Experimentally, PbS (Fm-3m) has a cohesive energy of 570 kJ/mol (heats of formation) and a formation enthalpy of -100.4 kJ/mol (298 K). Experimentally, PbS (cubic, Fm-3m) has a density of 7.5 g/cm³. When PbS (space group I4/mmm, no. 139) is calculated with r2SCAN+rVV10, the E_above_hull is 78 meV per atom, the E_coh per atom is 3.68 eV/atom, the ρ is 6.98 g/cm^3 and the formation energy with SOC is -0.487 eV/atom.

When RaLa2PtO5 (space group P4/mbm, no. 127) is calculated with r²SCAN, the E_above_hull is 0.0 meV per atom, the E_coh per atom is 6.12 eV/atom, the ρ is 8.96 g/cm^3 and the formation energy with SOC is -2.872 eV/atom.